Within r2SCAN meta-GGA, Ca$_2$Pd$_4$AgSb$_3$ in P$\bar{4}$m2 is found to have a spectral extent of optical hyperbolicity of 0.00 eV and an interband ε$_2$ averaged over 800–2500 nm of 25.
Within r2SCAN meta-GGA, Cu$_5$Ge$_2$ in Cmcm is found to have a spectral extent of optical hyperbolicity of 0.00 eV and an interband ε$_2$ averaged over 800–2500 nm of 44.
Within r2SCAN meta-GGA, Y3Ni7Ge4 in C2/m is found to have a spectral extent of optical hyperbolicity of 0.00 eV and an interband ε$_2$ averaged over 800–2500 nm of 39.
Within r2SCAN meta-GGA, ScNbSb in I4/mmm is found to have a spectral extent of optical hyperbolicity of 0.00 eV and an interband ε$_2$ averaged over 800–2500 nm of 32.
Within r2SCAN+rVV10, Au$_4$GaBi$_5$ in C2/m is found to have a spectral extent of optical hyperbolicity of 0.00 eV and an interband ε$_2$ averaged over 800–2500 nm of 65.
Mg$_5$Ag$_3$ in I4/mmm was studied in r2SCAN meta-GGA, where its spectral extent of optical hyperbolicity equals 0.00 eV and its interband ε$_2$ averaged over 800–2500 nm equals 19.
LiRh$_2$Zn$_3$ in Cmmm was studied in r2SCAN meta-GGA, where its spectral extent of optical hyperbolicity equals 0.00 eV and its interband ε$_2$ averaged over 800–2500 nm equals 25.
Within r2SCAN meta-GGA, ScZrAg$_6$ in C2/m is found to have a spectral extent of optical hyperbolicity of 0.00 eV and an interband ε$_2$ averaged over 800–2500 nm of 36.
Within r2SCAN meta-GGA, HfZr$_4$Cu in P4/mmm is found to have a spectral extent of optical hyperbolicity of 0.00 eV and an interband ε$_2$ averaged over 800–2500 nm of 51.
Ca$_2$PdPt$_3$Ge$_4$ in P$\bar{4}$m2 was studied in r2SCAN meta-GGA, where its spectral extent of optical hyperbolicity equals 0.00 eV and its interband ε$_2$ averaged over 800–2500 nm equals 42.
SrIrGa in P-6m2 was studied in r2SCAN meta-GGA, where its spectral extent of optical hyperbolicity equals 0.00 eV and its interband ε$_2$ averaged over 800–2500 nm equals 21.
YScIn in P63/mmc was studied in r2SCAN meta-GGA, where its spectral extent of optical hyperbolicity equals 0.00 eV and its interband ε$_2$ averaged over 800–2500 nm equals 24.
Within r2SCAN meta-GGA, AgTa$_3$S$_6$ in P6$_3$/mcm is found to have a spectral extent of optical hyperbolicity of 0.71 eV and an interband ε$_2$ averaged over 800–2500 nm of 1.9.
Within r2SCAN meta-GGA, hexagonal Sc3In in P63/mmc is found to have a spectral extent of optical hyperbolicity of 0.00 eV and an interband ε$_2$ averaged over 800–2500 nm of 29.
Within r2SCAN meta-GGA, SrLaPt in P4/mmm is found to have a spectral extent of optical hyperbolicity of 0.00 eV and an interband ε$_2$ averaged over 800–2500 nm of 24.
Within r2SCAN meta-GGA, Sc3Mg4Pd4 in Immm is found to have a spectral extent of optical hyperbolicity of 0.00 eV and an interband ε$_2$ averaged over 800–2500 nm of 47.
HfNi$_6$Al in P4/mmm was studied in r2SCAN meta-GGA, where its spectral extent of optical hyperbolicity equals 0.00 eV and its interband ε$_2$ averaged over 800–2500 nm equals 37.
Within r2SCAN meta-GGA, Mn$_3$Ni$_4$Zn in R$\bar{3}$m is found to have a spectral extent of optical hyperbolicity of 0.00 eV and an interband ε$_2$ averaged over 800–2500 nm of 15.
Within r2SCAN meta-GGA, Sc$_3$ZrIr$_4$ in R$\bar{3}$m is found to have a spectral extent of optical hyperbolicity of 0.00 eV and an interband ε$_2$ averaged over 800–2500 nm of 33.
Within r2SCAN meta-GGA, Mg$_2$Ag$_7$Sn$_2$Sb in Cmmm is found to have a spectral extent of optical hyperbolicity of 0.00 eV and an interband ε$_2$ averaged over 800–2500 nm of 40.
Within r2SCAN meta-GGA, Ca$_3$Ag$_4$Si$_2$ in C2/m is found to have a spectral extent of optical hyperbolicity of 0.00 eV and an interband ε$_2$ averaged over 800–2500 nm of 26.
Sr$_2$Pd$_3$Zn in P6$_3$/mmc was studied in r2SCAN meta-GGA, where its spectral extent of optical hyperbolicity equals 0.00 eV and its interband ε$_2$ averaged over 800–2500 nm equals 35.
Within r2SCAN meta-GGA, Nb$_6$W$_5$Al in Immm is found to have a spectral extent of optical hyperbolicity of 0.00 eV and an interband ε$_2$ averaged over 800–2500 nm of 55.
Sr$_2$Pt$_3$InAl$_4$ in P$\bar{4}$m2 was studied in r2SCAN meta-GGA, where its spectral extent of optical hyperbolicity equals 0.00 eV and its interband ε$_2$ averaged over 800–2500 nm equals 33.